[PBEsol] ZrTiO4 (space group Pnc2): heat of formation = -3.28 eV atom⁻¹; vs experiment: ZrTiO4 (Pbcn): formation enthalpy = -2024.1 kJ/mol (298 K)
[r2SCAN] rhombohedral B₂O₆RbTa (space group #148): atomic volume = 13.2 Å3/atom
[G0W0 with spin-orbit coupling] MgZnTe2 (space group P-4m2): theoretical VBM–CBM gap = 2.82 eV
[r²SCAN+rVV10] tetragonal I₂InLi₃Te₂ (space group #123): crystallographic density Dx = 4.96 g/cc, cohesive energy per atom = 2.84 eV atom⁻¹, total DOS at the Fermi energy = 0.20 per eV per atom
[r²SCAN+rVV10] Sn2I3Br (space group Pmn21): net spin moment = 0.00 μB/atom
[BSE on r²SCAN] rhombohedral F₄H₃NO (space group #146): nitrogen K-edge XANES linear dichroic signal = 26.071 Mb, Bethe-Salpeter exciton binding energy Eb of the first N 1s absorption peak = 9.0 eV
[r2SCAN] half-Heusler PtSbSc (space group #216): longitudinal modulus CL as entered in AMSET = 204 GPa, optical dielectric constant (AMSET input) = 16.0, static dielectric constant εs (AMSET input) = 18.7, effective energy of the polar optical phonons = 24 meV, deformation potential Ξ of the conduction band = 1.1 eV, AMSET-calculated n-type mobility at room temperature along the axis with the second-highest mobility = 73 cm²/Vs
[r²SCAN+rVV10] monoclinic Cl₂OW (space group #12): atomic volume = 18.9 Å3/atom
[PBEsol] orthorhombic O₉PVZr₂ (space group #39): ε∞ = 4.05, lowest zone-center optical phonon frequency = 45 cm-1, highest phonon frequency at Γ with the non-analytical term correction = 1253 cm-1, largest principal Born effective charge of Zr = 7.36 e, largest principal refractive index = 2.10
[r²SCAN+rVV10] orthorhombic GaLaSb₂ (space group #20): heat of formation = -0.83 eV atom⁻¹
[DD-RSH-CAM with spin-orbit coupling] trigonal As₂Li₂Th (space group #164): theoretical difference between the lowest direct and fundamental band gaps (E_dir − Eg) in DD-RSH-CAM = 0.30 eV
[PBEsol, at 300 K with vibrations] orthorhombic Ni₂P₄Sr (space group #70): atomic volume at room temperature with phonon contributions (PBEsol) = 16.59 Å3/atom